## substitutional Ag at the Al site of the Σ5 (310)[001] symmetric tilt grain boundary in CsCl-type RhAl, one solute atom per 0.84 nm²
RPBE results
remark: not checked against measurements
E_seg,min (from a substitutional site in bulk RhAl, negative if bound): -0.55 eV